Computed values

Cu₃In₅Sn₃Sb in No. 38 was studied in revPBE+D3(BJ), where its electronic density of states near the Fermi level (within about 0.4 eV) equals 0.403 states/eV per atom.
Within PBEsol, TaNb₅N₆ in No. 189 (+1.6% biaxial strain in the (0001) plane) is found to have an electronic density of states near the Fermi level (within about 0.4 eV) of 0.226 states/eV per atom, a strain energy per atom of 11.55 meV per atom and an avg. in-plane stress (+ = tension) of 11.17 GPa.